| Crystal | Space group | Theory | Remark | Result |
|---|---|---|---|---|
| AlCo₂W | P4/mmm | PBEsol | - | elastic constant C13 174.1 GPa; elastic constant C33 368.8 GPa; elastic constant C44 186.8 GPa; Poisson's ratio (Hill average) 0.254; longitudinal speed of sound in a polycrystal 6.241 km/s; transverse speed of sound in a polycrystal 3.583 km/s |
| AlCuRh₂ | P4/mmm | HSE06 | - | elastic constant C13 171.4 GPa; elastic constant C33 284.3 GPa; elastic constant C44 126.3 GPa; Poisson's ratio (Hill average) 0.317; longitudinal speed of sound in a polycrystal 5.837 km/s; transverse speed of sound in a polycrystal 3.019 km/s |
| AgHfPdPt | I-4m2 | PBEsol | - | elastic constant C13 163.6 GPa; elastic constant C33 291.8 GPa; elastic constant C44 104.6 GPa; Poisson's ratio (Hill average) 0.320; longitudinal speed of sound in a polycrystal 4.484 km/s; transverse speed of sound in a polycrystal 2.306 km/s |
| Al₃InSb₄ | P-4m2 | PBEsol | - | elastic constant C13 38.85 GPa; elastic constant C33 74.29 GPa; elastic constant C44 33.84 GPa; Poisson's ratio (Hill average) 0.279; Vickers hardness (empirical estimate) 4.003 GPa; longitudinal speed of sound in a polycrystal 4.316 km/s |
| S₅SeW₃ | P3m1 | GFN1-xTB (tight binding) | doubtful: it relaxed to a cell whose proportions differ from the given one's by over 8% | elastic constant C13 15.07 GPa; elastic constant C33 76.68 GPa; elastic constant C44 15.81 GPa; Poisson's ratio (Hill average) 0.233 |
| W2IrCo | I4/mmm | HSE06 | - | elastic constant C13 213.7 GPa; elastic constant C33 596.4 GPa; elastic constant C44 211.0 GPa; Poisson's ratio (Hill average) 0.274; longitudinal speed of sound in a polycrystal 5.594 km/s; transverse speed of sound in a polycrystal 3.122 km/s |
| VSbO5 | P4/nmm | rVV10 | doubtful: it relaxed to a cell whose proportions differ from the given one's by over 8% | elastic constant C13 46.67 GPa; elastic constant C33 57.50 GPa; elastic constant C44 35.58 GPa; Poisson's ratio (Hill average) 0.287 |
| AuGa₂Zr | P4/mmm | HSE06 | - | elastic constant C13 85.25 GPa; elastic constant C33 189.2 GPa; elastic constant C44 60.87 GPa; Poisson's ratio (Hill average) 0.306; longitudinal speed of sound in a polycrystal 4.411 km/s; transverse speed of sound in a polycrystal 2.334 km/s |
| OsB (osmium monoboride) | P-6m2 | r2SCAN | - | elastic constant C13 199.5 GPa; elastic constant C33 862.3 GPa; elastic constant C44 207.2 GPa; Poisson's ratio (Hill average) 0.246; longitudinal speed of sound in a polycrystal 6.534 km/s; transverse speed of sound in a polycrystal 3.791 km/s |
| CaNi2Cd | R-3m | PBEsol | - | elastic constant C13 17.28 GPa; elastic constant C33 73.92 GPa; elastic constant C44 15.32 GPa; Poisson's ratio (Hill average) 0.311; longitudinal speed of sound in a polycrystal 4.094 km/s; transverse speed of sound in a polycrystal 2.143 km/s |
| CaO₂Sr | R-3m | PBEsol | - | elastic constant C13 60.43 GPa; elastic constant C33 192.4 GPa; elastic constant C44 70.68 GPa; Poisson's ratio (Hill average) 0.234; longitudinal speed of sound in a polycrystal 6.618 km/s; transverse speed of sound in a polycrystal 3.901 km/s |
| AuLiO₄Sr₂ | P4/mmm | SG4 | - | elastic constant C13 31.51 GPa; elastic constant C33 161.2 GPa; elastic constant C44 38.00 GPa; Poisson's ratio (Hill average) 0.276; longitudinal speed of sound in a polycrystal 4.911 km/s; transverse speed of sound in a polycrystal 2.730 km/s |
| BaMgSe₂ | R3m | PBEsol | - | elastic constant C13 27.47 GPa; elastic constant C33 112.3 GPa; elastic constant C44 27.24 GPa; Poisson's ratio (Hill average) 0.285; longitudinal speed of sound in a polycrystal 4.048 km/s; transverse speed of sound in a polycrystal 2.220 km/s |
| AuZnZr | I4mm | PBEsol | - | elastic constant C13 125.6 GPa; elastic constant C33 159.8 GPa; elastic constant C44 76.98 GPa; Drude plasma energy (mean over directions) 5.357 eV; Drude plasma energy (in the basal plane) 5.556 eV; Drude plasma energy (along c) 4.938 eV |
| NbRhCo2 | P4/mmm | PBEsol | - | elastic constant C13 189.8 GPa; elastic constant C33 405.4 GPa; elastic constant C44 189.3 GPa; Poisson's ratio (Hill average) 0.265; longitudinal speed of sound in a polycrystal 6.681 km/s; transverse speed of sound in a polycrystal 3.776 km/s |
| NbPt | P4/mmm | PBEsol | - | elastic constant C13 187.5 GPa; elastic constant C33 438.6 GPa; elastic constant C44 170.3 GPa; Poisson's ratio (Hill average) 0.287; longitudinal speed of sound in a polycrystal 5.331 km/s; transverse speed of sound in a polycrystal 2.916 km/s |
| B₂NP | P-4m2 | HSE06 | - | elastic constant C13 124.5 GPa; elastic constant C33 508.6 GPa; elastic constant C44 251.0 GPa; Poisson's ratio (Hill average) 0.149; Vickers hardness (empirical estimate) 34.18 GPa; longitudinal speed of sound in a polycrystal 12.99 km/s |
| Ni₄W | I4/mmm | PBEsol | - | elastic constant C13 207.1 GPa; elastic constant C33 286.4 GPa; elastic constant C44 158.5 GPa; largest spin moment on one atom 0.444 μB; Poisson's ratio (Hill average) 0.325; longitudinal speed of sound in a polycrystal 5.523 km/s |
| KIF₆ (potassium hexafluoroiodate(V)) | R-3 | PBEsol | - | elastic constant C13 5.27 GPa; elastic constant C33 22.43 GPa; elastic constant C44 5.31 GPa; Poisson's ratio (Hill average) 0.298; longitudinal speed of sound in a polycrystal 2.371 km/s; transverse speed of sound in a polycrystal 1.271 km/s |
| GaPSSi | P3m1 | rev-vdW-DF2 | - | elastic constant C13 13.55 GPa; elastic constant C33 30.96 GPa; elastic constant C44 10.47 GPa; Poisson's ratio (Hill average) 0.232 |
| AuH₂Li | R-3m | vdW-DF2 | - | elastic constant C13 15.77 GPa; elastic constant C33 81.28 GPa; elastic constant C44 14.50 GPa; Poisson's ratio (Hill average) 0.278; longitudinal speed of sound in a polycrystal 2.624 km/s; transverse speed of sound in a polycrystal 1.455 km/s |
| Br₆CdLi₂Pb | R3 | PBEsol | - | elastic constant C13 17.72 GPa; elastic constant C33 37.00 GPa; elastic constant C44 10.74 GPa; Poisson's ratio (Hill average) 0.327; longitudinal speed of sound in a polycrystal 2.762 km/s; transverse speed of sound in a polycrystal 1.400 km/s |
| AuLaSb | P3m1 | PBEsol | - | elastic constant C13 48.60 GPa; elastic constant C33 83.26 GPa; elastic constant C44 47.90 GPa; Drude plasma energy (mean over directions) 3.352 eV; Drude plasma energy (in the basal plane) 3.151 eV; Drude plasma energy (along c) 3.721 eV |
| Li4ZnN2 | R-3m | PBEsol | - | elastic constant C13 27.66 GPa; elastic constant C33 229.5 GPa; elastic constant C44 38.73 GPa; Poisson's ratio (Hill average) 0.224; longitudinal speed of sound in a polycrystal 6.841 km/s; transverse speed of sound in a polycrystal 4.082 km/s |